First-principles data

Within r²SCAN, barium-site antimony in rhombohedral barium titanate is found to have a distance between Sb and its nearest neighbor O in the +3 charge state of 1.95 Å, a Sb off-site displacement, q = +3 of 0.96 Å, a distance between Sb and its nearest neighbor O in the +1 charge state of 2.12 Å and a Sb off-site displacement, q = +1 of 0.78 Å.